Simulation summary

gas-phase reaction ScCp3 + H2O → ScCp2(OH) + CpH by transition-state theory on ωB97M-V//PBE0-D3(BJ) (remark: not checked against measurements; the reactants first form a complex; the barrier from the reactants' complex may be much higher) => lg(k′/s⁻¹) at 200 °C and 100 Pa coreactant partial pressure, pseudo-first-order 4.4, lg(k′/s⁻¹) at 300 °C and 100 Pa coreactant partial pressure, pseudo-first-order 4.2, lg(k′/s⁻¹) at 400 °C and 100 Pa coreactant partial pressure, pseudo-first-order 4.0
gas-phase reaction Mo(NtBu)2(NMe2)2 + H2O → Mo(NtBu)2(NMe2)(OH) + HNMe2 by transition-state theory on PBE0-D3(BJ) (remark: not checked against measurements; the barrier from the reactants' complex may be much higher) => lg(k′/s⁻¹) at 200 °C and 100 Pa coreactant partial pressure, pseudo-first-order 0.0, lg(k′/s⁻¹) at 300 °C and 100 Pa coreactant partial pressure, pseudo-first-order 0.3, lg(k′/s⁻¹) at 400 °C and 100 Pa coreactant partial pressure, pseudo-first-order 0.5
gas-phase reaction Sb(NEtMe)3 + NH3 → Sb(NH2)(NEtMe)2 + HNEtMe by transition-state theory on ωB97M(2)//PBE0-D3(BJ) (remark: not checked against measurements; the barrier from the reactants' complex may be much higher) => lg(k′/s⁻¹) at 200 °C and 100 Pa coreactant partial pressure, pseudo-first-order -7.3, lg(k′/s⁻¹) at 300 °C and 100 Pa coreactant partial pressure, pseudo-first-order -5.7, lg(k′/s⁻¹) at 400 °C and 100 Pa coreactant partial pressure, pseudo-first-order -4.5
the gas-phase reaction Rh(EtCp)(chd) + H2 → RhH(chd) + EtCpH, chd: 1,3-cyclohexadiene by transition-state theory on r2SCAN-D4//PBE0-D3(BJ) (remark: not checked against measurements; the saddle lies below the separated products; oxidative addition wasn't searched) => lg(k′/s⁻¹) at 200 °C and 100 Pa coreactant partial pressure, pseudo-first-order -15.5, lg(k′/s⁻¹) at 300 °C and 100 Pa coreactant partial pressure, pseudo-first-order -10.9, lg(k′/s⁻¹) at 400 °C and 100 Pa coreactant partial pressure, pseudo-first-order -8.6
gas-phase reaction InMe3 + NH3 → InMe2(NH2) + CH4 by transition-state theory on r2SCAN-D4//PBE0-D3(BJ) (remark: not checked against measurements; the barrier from the reactants' complex may be much higher) => lg(k′/s⁻¹) at 200 °C and 100 Pa coreactant partial pressure, pseudo-first-order -3.3, lg(k′/s⁻¹) at 300 °C and 100 Pa coreactant partial pressure, pseudo-first-order -2.2, lg(k′/s⁻¹) at 400 °C and 100 Pa coreactant partial pressure, pseudo-first-order -1.4
gas-phase reaction AlF3 + H2S → AlF2(SH) + HF by transition-state theory on r2SCAN-D4//PBE0-D3(BJ) (remark: not checked against measurements; the saddle lies below the separated products; the barrier from the reactants' complex may be much higher) => lg(k′/s⁻¹) at 200 °C and 100 Pa coreactant partial pressure, pseudo-first-order 0.3, lg(k′/s⁻¹) at 300 °C and 100 Pa coreactant partial pressure, pseudo-first-order 1.5, lg(k′/s⁻¹) at 400 °C and 100 Pa coreactant partial pressure, pseudo-first-order 2.3
gas-phase reaction Sn(hfac)2 + H2O → Sn(OH)(hfac) + Hhfac, hfac: hexafluoroacetylacetonato by transition-state theory on r2SCAN-D4//PBE0-D3(BJ) (remark: not checked against measurements; the saddle lies below the separated products; the barrier from the reactants' complex may be much higher) => lg(k′/s⁻¹) at 200 °C and 100 Pa coreactant partial pressure, pseudo-first-order -1.6, lg(k′/s⁻¹) at 300 °C and 100 Pa coreactant partial pressure, pseudo-first-order -1.0, lg(k′/s⁻¹) at 400 °C and 100 Pa coreactant partial pressure, pseudo-first-order -0.5
the gas-phase reaction Ti(OiPr)4 + H2O → Ti(OH)(OiPr)3 + iPrOH by transition-state theory on ωB97M(2)//PBE0-D3(BJ) (remark: not checked against measurements; the saddle lies below the separated products; the barrier from the reactants' complex may be much higher) => lg(k′/s⁻¹) at 200 °C and 100 Pa coreactant partial pressure, pseudo-first-order 0.5, lg(k′/s⁻¹) at 300 °C and 100 Pa coreactant partial pressure, pseudo-first-order 0.8, lg(k′/s⁻¹) at 400 °C and 100 Pa coreactant partial pressure, pseudo-first-order 1.1
gas-phase reaction PI3 + NH3 → PI2(NH2) + HI by transition-state theory on r2SCAN-D4//PBE0-D3(BJ) (remark: not checked against measurements; the barrier from the reactants' complex may be much higher) => lg(k′/s⁻¹) at 200 °C and 100 Pa coreactant partial pressure, pseudo-first-order 0.0, lg(k′/s⁻¹) at 300 °C and 100 Pa coreactant partial pressure, pseudo-first-order 0.5, lg(k′/s⁻¹) at 400 °C and 100 Pa coreactant partial pressure, pseudo-first-order 0.9
gas-phase reaction Al(iBu)3 + NH3 → Al(iBu)2(NH2) + isobutane by transition-state theory on ωB97M(2)//PBE0-D3(BJ) (remark: not checked against measurements; the barrier from the reactants' complex may be much higher) => lg(k′/s⁻¹) at 200 °C and 100 Pa coreactant partial pressure, pseudo-first-order -0.4, lg(k′/s⁻¹) at 300 °C and 100 Pa coreactant partial pressure, pseudo-first-order 0.2, lg(k′/s⁻¹) at 400 °C and 100 Pa coreactant partial pressure, pseudo-first-order 0.6
the gas-phase reaction SiH3(NMe2) + NH3 → SiH2(NH2)(NMe2) + H2 by transition-state theory on r2SCAN-D4//PBE0-D3(BJ) (remark: not checked against measurements; the barrier from the reactants' complex may be much higher) => lg(k′/s⁻¹) at 200 °C and 100 Pa coreactant partial pressure, pseudo-first-order -12.5, lg(k′/s⁻¹) at 300 °C and 100 Pa coreactant partial pressure, pseudo-first-order -10.0, lg(k′/s⁻¹) at 400 °C and 100 Pa coreactant partial pressure, pseudo-first-order -8.2
gas-phase reaction GaMe3 + H2O → GaMe2(OH) + CH4 by transition-state theory on PBE0-D3(BJ) (remark: not checked against measurements; the barrier from the reactants' complex may be much higher) => lg(k′/s⁻¹) at 200 °C and 100 Pa coreactant partial pressure, pseudo-first-order -1.8, lg(k′/s⁻¹) at 300 °C and 100 Pa coreactant partial pressure, pseudo-first-order -1.0, lg(k′/s⁻¹) at 400 °C and 100 Pa coreactant partial pressure, pseudo-first-order -0.4
gas-phase reaction MoO2F2 + NH3 → MoO2F(NH2) + HF by transition-state theory on CCSD(T)//PBE0-D3(BJ) (remark: not checked against measurements; the barrier from the reactants' complex may be much higher) => lg(k′/s⁻¹) at 200 °C and 100 Pa coreactant partial pressure, pseudo-first-order -1.4, lg(k′/s⁻¹) at 300 °C and 100 Pa coreactant partial pressure, pseudo-first-order -0.7, lg(k′/s⁻¹) at 400 °C and 100 Pa coreactant partial pressure, pseudo-first-order -0.2
gas-phase reaction NiCp2 + HF → NiCpF + CpH by transition-state theory on PBE0-D3(BJ) (remark: not checked against measurements; the saddle lies below the separated products; the barrier from the reactants' complex may be much higher) => lg(k′/s⁻¹) at 200 °C and 100 Pa coreactant partial pressure, pseudo-first-order -2.8, lg(k′/s⁻¹) at 300 °C and 100 Pa coreactant partial pressure, pseudo-first-order -1.6, lg(k′/s⁻¹) at 400 °C and 100 Pa coreactant partial pressure, pseudo-first-order -0.8
gas-phase reaction MoCpMe(CO)3 + H2 → MoCpH(CO)3 + CH4 by transition-state theory on CCSD(T)//PBE0-D3(BJ) (remark: not checked against measurements; oxidative addition wasn't searched) => lg(k′/s⁻¹) at 200 °C and 100 Pa coreactant partial pressure, pseudo-first-order -17.6, lg(k′/s⁻¹) at 300 °C and 100 Pa coreactant partial pressure, pseudo-first-order -13.7, lg(k′/s⁻¹) at 400 °C and 100 Pa coreactant partial pressure, pseudo-first-order -11.0
gas-phase reaction V(OMe)4 + H2O → V(OH)(OMe)3 + MeOH by transition-state theory on PBE0-D3(BJ) (remark: not checked against measurements; the barrier from the reactants' complex may be much higher) => lg(k′/s⁻¹) at 200 °C and 100 Pa coreactant partial pressure, pseudo-first-order -0.2, lg(k′/s⁻¹) at 300 °C and 100 Pa coreactant partial pressure, pseudo-first-order 0.2, lg(k′/s⁻¹) at 400 °C and 100 Pa coreactant partial pressure, pseudo-first-order 0.6
gas-phase reaction Fe(Me-amd)3 + H2O → Fe(OH)(Me-amd)2 + HMe-amd, Me-amd: N,N'-dimethylacetamidinato by transition-state theory on PBE0-D3(BJ) (remark: not checked against measurements; the saddle lies below the separated products; a ground state's spin is unsure; the barrier from the reactants' complex may be much higher) => lg(k′/s⁻¹) at 200 °C and 100 Pa coreactant partial pressure, pseudo-first-order 0.9, lg(k′/s⁻¹) at 300 °C and 100 Pa coreactant partial pressure, pseudo-first-order 1.0, lg(k′/s⁻¹) at 400 °C and 100 Pa coreactant partial pressure, pseudo-first-order 1.0
gas-phase reaction ZnH2 + HF → ZnHF + H2 by transition-state theory on ωB97M-V//PBE0-D3(BJ) (remark: not checked against measurements; the barrier from the reactants' complex may be much higher) => lg(k′/s⁻¹) at 200 °C and 100 Pa coreactant partial pressure, pseudo-first-order 0.6, lg(k′/s⁻¹) at 300 °C and 100 Pa coreactant partial pressure, pseudo-first-order 1.3, lg(k′/s⁻¹) at 400 °C and 100 Pa coreactant partial pressure, pseudo-first-order 1.7
gas-phase reaction MoOCl4 + HF → MoOFCl3 + HCl by transition-state theory on ωB97M-V//PBE0-D3(BJ) (remark: not checked against measurements; the barrier from the reactants' complex may be much higher) => lg(k′/s⁻¹) at 200 °C and 100 Pa coreactant partial pressure, pseudo-first-order -0.1, lg(k′/s⁻¹) at 300 °C and 100 Pa coreactant partial pressure, pseudo-first-order 0.5, lg(k′/s⁻¹) at 400 °C and 100 Pa coreactant partial pressure, pseudo-first-order 0.8
gas-phase reaction Sc(MeCp)3 + H2O → Sc(MeCp)2(OH) + MeCpH by transition-state theory on ωB97M-V//PBE0-D3(BJ) (remark: not checked against measurements; the reactants first form a complex; the barrier from the reactants' complex may be much higher) => lg(k′/s⁻¹) at 200 °C and 100 Pa coreactant partial pressure, pseudo-first-order 4.0, lg(k′/s⁻¹) at 300 °C and 100 Pa coreactant partial pressure, pseudo-first-order 3.8, lg(k′/s⁻¹) at 400 °C and 100 Pa coreactant partial pressure, pseudo-first-order 3.6
gas-phase reaction WCl6 + HF → WFCl5 + HCl by transition-state theory on ωB97M-V//PBE0-D3(BJ) (remark: not checked against measurements; the barrier from the reactants' complex may be much higher) => lg(k′/s⁻¹) at 200 °C and 100 Pa coreactant partial pressure, pseudo-first-order -5.3, lg(k′/s⁻¹) at 300 °C and 100 Pa coreactant partial pressure, pseudo-first-order -3.8, lg(k′/s⁻¹) at 400 °C and 100 Pa coreactant partial pressure, pseudo-first-order -2.6
gas-phase reaction Rh(iPr-amd)(cod) + NH3 → Rh(NH2)(cod) + HiPr-amd, cod: 1,5-cyclooctadiene, iPr-amd: N,N'-diisopropylacetamidinato by transition-state theory on ωB97M(2)//PBE0-D3(BJ) (remark: not checked against measurements; the saddle lies below the separated products; the barrier from the reactants' complex may be much higher) => lg(k′/s⁻¹) at 200 °C and 100 Pa coreactant partial pressure, pseudo-first-order -6.9, lg(k′/s⁻¹) at 300 °C and 100 Pa coreactant partial pressure, pseudo-first-order -3.9, lg(k′/s⁻¹) at 400 °C and 100 Pa coreactant partial pressure, pseudo-first-order -1.8
gas-phase reaction BiMe3 + NH3 → BiMe2(NH2) + CH4 by transition-state theory on PBE0-D3(BJ) (remark: not checked against measurements; the barrier from the reactants' complex may be much higher) => lg(k′/s⁻¹) at 200 °C and 100 Pa coreactant partial pressure, pseudo-first-order -15.3, lg(k′/s⁻¹) at 300 °C and 100 Pa coreactant partial pressure, pseudo-first-order -12.0, lg(k′/s⁻¹) at 400 °C and 100 Pa coreactant partial pressure, pseudo-first-order -9.7
the gas-phase reaction Ag(iPr-amd) + H2O → Ag(OH) + HiPr-amd, iPr-amd: N,N'-diisopropylacetamidinato by transition-state theory on PBE0-D3(BJ) (remark: not checked against measurements; the saddle lies below the separated products; the reactants first form a complex; the barrier from the reactants' complex may be much higher) => lg(k′/s⁻¹) at 200 °C and 100 Pa coreactant partial pressure, pseudo-first-order 2.0, lg(k′/s⁻¹) at 300 °C and 100 Pa coreactant partial pressure, pseudo-first-order 3.0, lg(k′/s⁻¹) at 400 °C and 100 Pa coreactant partial pressure, pseudo-first-order 3.8